First-principles data

LaYGaIn (F-43m, cubic) was studied in HSE12, where its cell volume per atom equals 26.9 Å^3/atom.
BaSrAl4S4Se4 (C222) was studied in r2SCAN meta-GGA, where its E$_{f}$ equals -1.61 eV per atom.
ordered In$_{0.25}$Al$_{0.75}$As (Pmm2, orthorhombic) was studied in r2SCAN meta-GGA, where its lowest Γ-point phonon frequency excluding acoustic modes (imaginary reported as negative) equals 64.83 1/cm, its mean high-frequency relative permittivity equals 8.978 and its long-wavelength refractive index n$_{∞}$ averaged over polarisation directions equals 2.996.
Ba$_{3}$SrZnAu (Pmm2, orthorhombic) was studied in r2SCAN meta-GGA (remark: doubtful: the cell and its end members may not have kept one structure), where its excess enthalpy over a mechanical mixture of P4/mmm Sr$_{4}$ZnAu and P4/mmm Ba$_{4}$ZnAu equals 0.062 meV per atom.
K2NaNbSe4 (I-42m) was studied in DFT-LDA, where its E$_{f}$ equals -1.04 eV per atom.
Within r2SCAN meta-GGA, SrGa2Bi (P4/mmm) is found to have an electronic density of states near the Fermi level (within about 0.2 eV) of 0.467 states/eV per atom.
Within DFT-LDA, SnTl2Se2O8 (R-3m) is found to have an E$_{f}$ of -1.09 eV per atom.
Within PBE0, MgCdGe$_{2}$As$_{4}$ (I-4, tetragonal) (+1% strain applied along the [100] axis) is found to have a calculated minimum direct band gap of 1.618 eV, a strain energy of 0.475 meV per atom and a uniaxial tensile stress (negative in compression) of 0.617 GPa.